Calculations on amorphous Al57Hf22La21 oxynitride with 23% N with r2SCAN+rVV10 (remark: a learned potential made the glass) yield a material density of 5.599 g/cm³, an E of 132 GPa, a cation coordination number (mean) of 5.17, an avg. bond length of 2.103 Å and a ΔE_f of -2.97 eV per atom.
With r2SCAN+rVV10, we obtain for amorphous Ge32S68 (remark: a learned potential made the glass) a material density of 2.584 g/cm³, an E of 13.1 GPa, an average coordination number Z of 2.64, an avg. bond length of 2.231 Å and a ΔE_f of -0.272 eV per atom.
Calculations on Ge₄₄S₃₆Sb₂₀ glass with r2SCAN+rVV10 (remark: a learned potential made the glass) yield a material density of 4.426 g/cm³, an E of 39.8 GPa, an average coordination number Z of 3.11, an avg. bond length of 2.481 Å and a ΔE_f of -0.0631 eV per atom.
With r2SCAN+rVV10, we obtain for SiO₂–CaO–SrO glass (53 mol% SiO₂, 30 mol% CaO, 17 mol% SrO) (remark: a learned potential made the glass) a material density of 3.076 g/cm³, an E of 70.2 GPa, a cation coordination number (mean) of 5.12, an avg. bond length of 2.117 Å and a ΔE_f of -3.19 eV per atom.
With r2SCAN+rVV10, we obtain for Ta₂O₅-ZrO₂ glass (molar ratio 78.6:21.4) (remark: a learned potential made the glass) a material density of 7.349 g/cm³, an E of 95.2 GPa, a cation coordination number (mean) of 5.72, an avg. bond length of 1.977 Å and a ΔE_f of -3.08 eV per atom.
With r2SCAN+rVV10, we obtain for Te₄₇Sb₄₀Ge₁₃ glass (remark: a learned potential made the glass) a material density of 5.841 g/cm³, an E of 24.9 GPa, an average coordination number Z of 2.78, an avg. bond length of 2.833 Å and a ΔE_f of 0.0401 eV per atom.
Calculations on HfO₂–Al₂O₃–TiO₂ glass (79.8 mol% HfO₂, 9.3 mol% Al₂O₃, 10.9 mol% TiO₂) with r2SCAN+rVV10 (remark: a learned potential made the glass) yield a material density of 8.108 g/cm³, an E of 150 GPa, a cation coordination number (mean) of 6.05, an avg. bond length of 2.051 Å and a ΔE_f of -3.60 eV per atom.
Calculations on amorphous Ge21S44Te35 with r2SCAN+rVV10 (remark: a learned potential made the glass) yield a material density of 3.961 g/cm³, an E of 17.1 GPa, an average coordination number Z of 2.46, an avg. bond length of 2.402 Å and a ΔE_f of -0.127 eV per atom.
Calculations on La₂O₃–SiO₂–HfO₂ glass (25 mol% La₂O₃, 42.5 mol% SiO₂, 32.5 mol% HfO₂) with r2SCAN+rVV10 (remark: a learned potential made the glass) yield a material density of 5.856 g/cm³, an E of 85.3 GPa, a cation coordination number (mean) of 5.79, an avg. bond length of 2.192 Å and a ΔE_f of -3.51 eV per atom.
Calculations on Te₆₉Ge₁₈As₁₃ glass with a learned potential yield a mass density ρ_m of 5.310 g/cm³, a number density of atoms of 28.85 atoms/nm³ and a MCN of 2.624.
Calculations on amorphous Zr47Hf27Pb26 oxide with r2SCAN+rVV10 (remark: a learned potential made the glass) yield a material density of 7.276 g/cm³, an E of 88.4 GPa, a cation coordination number (mean) of 5.98, an avg. bond length of 2.194 Å and a ΔE_f of -3.20 eV per atom.
With r2SCAN meta-GGA, we obtain for amorphous Co55P25Ta20 (remark: a learned potential made the glass) a material density of 10.39 g/cm³, an average coordination number Z of 11.6, an avg. bond length of 2.562 Å and a ΔE_f of -0.307 eV per atom.
Calculations on amorphous Fe78Ni12Ta10 with r2SCAN meta-GGA (remark: a learned potential made the glass) yield a material density of 9.131 g/cm³, an average coordination number Z of 12.7, an avg. bond length of 2.617 Å and a ΔE_f of 0.106 eV per atom.
With r2SCAN+rVV10, we obtain for Hf₀.₅₇Si₀.₃₄Al₀.₀₉O₁.₃₅N₀.₄ glass (remark: a learned potential made the glass) a material density of 6.921 g/cm³, an E of 135 GPa, a cation coordination number (mean) of 5.28, an avg. bond length of 1.981 Å and a ΔE_f of -2.92 eV per atom.
With r2SCAN+rVV10, we obtain for Ta₂O₅–TiO₂–WO₃ glass (29.9 mol% Ta₂O₅, 40.3 mol% TiO₂, 29.9 mol% WO₃) (remark: a learned potential made the glass) a material density of 6.065 g/cm³, an E of 69.8 GPa, a cation coordination number (mean) of 5.33, an avg. bond length of 1.915 Å and a ΔE_f of -2.86 eV per atom.
Calculations on Al₂O₃–La₂O₃–SiO₂ glass (47.6 mol% Al₂O₃, 42.9 mol% La₂O₃, 9.5 mol% SiO₂) with a learned potential yield a mass density ρ_m of 4.621 g/cm³, a number density of atoms of 69.06 atoms/nm³ and a mean coordination number (CN) of cations of 5.412.